DFT results

r2SCAN+rVV10 run on amorphous Hf50Nb37Ta13 oxide (remark: a learned potential made the glass; this method failed its lab check; its conductivities tend to be low) finished: Allen-Feldman thermal conductivity at 300 K = 0.706 W/(m·K), α(300 K) = 0.313 mm²/s
r2SCAN+rVV10 run on amorphous In0.54Zn0.46O1.27 (remark: a learned potential made the glass) finished: Cahill-Watson-Pohl minimum thermal conductivity at T = 300 K = 0.88 W/(m·K), Cahill-Pohl minimum thermal conductivity at high temperature = 0.98 W/(m·K), longitudinal speed of sound = 4.85 km/s, shear wave velocity = 2.40 km/s